Computed values

compound; functional; remark; ΔHr at 298 K [eV]
reaction CoCp2(g) + 2 Si2Cl6(g) + H2(g) → CoSi(s) + 3 SiCl4(g) + 2 CpH(g); ωB97M(2) with measured sublimation enthalpies and rev-vdW-DF2's formation energy of the solid; the same calculation in ωB97M-V missed its lab check; -0.70